Within rev-vdW-DF2, an ordered monolayer of the amine C12H27N (R-NH2 → RNH2*, R = dodecyl) on clean GaN(101̄0) (packing density 4.06 molecules/nm², 2 per supercell) (remark: protons moved, so the layer isn't quite the equation's product) is found to have a number of gauche bonds in the tails of 0 per cell, a mean number of bonds to the surface of 1 per molecule and a mean bond length from the molecule's N to the surface's Ga of 1.99 Å.
Within HISS, a Cu interstitial defect adjacent to Zn on a lattice site in diamond cubic silicon (total magnetization (μB): 1 for q = 0, 0 for q = -1) is found to have a mass-weighted displacement ΔQ between the charge states (0/-1) of 1.74 amu^½ Å and a largest displacement of an atom between the charge states (0/-1) of 0.15 Å.
Within ωB97M-V//ωB97X-D3(BJ), the gas-phase dissociation NbO(OH)(OiPr)2⁺ → Nb(OH)(OiPr)2 + O⁺ (remark: not checked against measurements; a ground state's spin is unsure) is found to have a dissociation energy at 0 K of 12.05 eV.
an isolated N atom on free-standing 1L h-BN with a hexagonal six-atom pore whose 6 rim atoms are each bonded to one H was studied in RPBE-D3(0) on r2SCAN+rVV10 geometries (remark: r2SCAN+rVV10 missed the one such barrier measured; the atom probably desorbs more easily than it passes; assumes that the spin changes freely; changing places with one of the sheet's atoms may be far easier; partly strain, at r2SCAN+rVV10's lattice constant), where its barrier to pass through the sheet from where it lands equals 1.27 eV.
Within HSE06, V_Ga near the HfO₂/(110)-oriented GaAs interface (interface 2 (lower GaAs (110) vs HfO₂), 7.1 Å into GaAs, site with 4 As bonds) (remark: one site in one model; the defect moves or rebonds away from this site; this method missed its lab check) is found to have an isotropic Ga-69 hyperfine coupling of the atom with the most spin (charge state 0) of 1957.0 MHz.
An ordered monolayer of the thiol C11H24OS (R-SH → RS* + ½ H2, R = 11-hydroxyundecyl) on Au(111) (clean surface) was studied in BEEF-vdW on rev-vdW-DF2 geometries (remark: not checked against measurements; without the metal adatoms that real thiolates bind; without the herringbone reconstruction; a small difference, which magnifies errors), where its reaction energy per added molecule (on going from 3.92 to 4.58 per nm², negative if favourable) equals -0.8 eV and its reaction energy per added molecule (on going from 4.58 to 5.49 per nm², negative if favourable) equals 0.2 eV.
An ordered monolayer of the phosphonic acid C6H6F9O3P (R-PO(OH)2 → RPO3H* + ½ H2, R = 1H,1H,2H,2H-perfluorohexyl) on Ag(111) (clean surface) (packing density 2.78 molecules/nm², 1 per supercell) was studied in optB88-vdW on rev-vdW-DF2 geometries (remark: not checked against measurements; noisy by about 0.05 eV), where its work function of the uncoated surface equals 4.79 eV.
A periodically ordered alloy containing 1 In_Mo per 16 Mo lattice sites in molybdenum (Mo) (Im3̄m) (charge-neutral Mo₁₅In cell with Pm-3m symmetry, uniaxial tensile loading along [100], all other stress components relaxed to zero) was studied in r2SCAN, where its transverse strain (along [010], at 1% tensile strain) equals -0.3 %, its transverse strain (along [010], at 2.5% tensile strain) equals -0.7 %, its transverse strain (along [010], at 5% tensile strain) equals -1.4 %, its transverse strain (along [010], at 7.5% tensile strain) equals -2.1 %, its transverse strain (along [010], at 10% tensile strain) equals -2.8 % and its transverse strain (along [010], at 11.2% tensile strain) equals -3.3 %.
Within RPBE on rescaled r2SCAN geometries, a substrate-free layer, 0.69 nm thick, parallel to the (100) plane of ScAl₂ (Fd3̄m) (7 layers, Al on both surfaces, 300 K, current ∥ more conductive in-plane <110>) (remark: not checked against measurements; the relaxation wasn't fully converged; functionals differ widely on its moments) is found to have a ballistic conductance per width (Fermi level shifted by -0.2 eV) of 4.10 G₀/nm, a ballistic conductance per width (Fermi level shifted by -0.1 eV) of 3.79 G₀/nm, a ballistic conductance per width (Fermi level shifted by +0.1 eV) of 3.23 G₀/nm and a ballistic conductance per width (Fermi level shifted by +0.2 eV) of 3.00 G₀/nm.
A Si dangling bond (backed by two Si and one Ge, a centre of the Pb family) with added F near the interface of SiO₂ on Si₀.₅Ge₀.₅(001) strained to the silicon lattice (z = 0.9 Å into Si₀.₅Ge₀.₅, with z = 0 at interface 1) was studied in TASK (remark: one site in one model; shallow levels aren't counted; a lower structure may be missing), where its stable charge across the gap of Si0.5Ge0.5 equals 0.00 e.
A Cr interstitial defect in zirconium disilicide (ZrSi₂) (Cmcm) was studied in optB86b-vdW on r2SCAN geometries (remark: not checked against measurements), where its solution energy (against bulk Cr) equals 0.45 eV.
The reaction Ga* + THF(g) → Ga(THF)* at a top Ga atom (originally bonded to 5 F) on 5-fold site on the GaF₃(011̄2) surface (lateral cell area of 2.01 nm²) was studied in r2SCAN+rVV10 (remark: not checked against measurements), where its reaction energy of the ligand's uptake equals -1.98 eV.
Within RPBE//r2SCAN+rVV10, the reaction C (adatom) + Ge (top layer) → C (top layer) + Ge (adatom) (an adatom's exchange into the top layer) on clean Ge(001)-2×1 (2.56 nm² cell) (remark: not checked against measurements) is found to have an activation barrier (largest rise from a minimum to a saddle) of 0.18 eV.
an α-In₂Se₃-type monolayer of AlInTe₃ (Te-Al-Te-In-Te from the bottom) (polar form = fourfold metal below, reversed form = fourfold metal above, evaluated at the polar form's lattice) was studied in HSE06 on r2SCAN+rVV10 geometries (remark: not checked against measurements), where its energy relative to the polar form equals 1.30 meV per 5-atom cell and its electrostatic potential step (vacuum above minus below) equals 1.222 V.
Within r2SCAN + transition-state theory with a kT/h prefactor, regular La-O bond near the a-La₂O₃/a-SiO₂ interface (0.1 Å into the amorphous SiO2 from interface 1, total charge 0, reaction: La-O + H2O → La-OH + H-O) (remark: one path at one site in one model; the bonds that change differ from those named; an end point may not be fully relaxed; not checked against measurements) is found to have a log10 of the zero-point-corrected forward rate per second (at 125 °C) of -21.3, a log10 of the zero-point-corrected forward rate per second (at 400 °C) of -7.1, a log10 of the zero-point-corrected reverse rate per second (at 125 °C) of 11.0 and a log10 of the zero-point-corrected reverse rate per second (at 400 °C) of 12.0.
Sn grain boundary diffusion along the Σ9 (221)[11̄0] symmetric tilt boundary in fcc Rh was studied in RPBE (remark: the same calculation in r2SCAN missed its lab check), where its segregation energy from its most stable site in bulk Rh (negative if bound) equals -0.24 eV.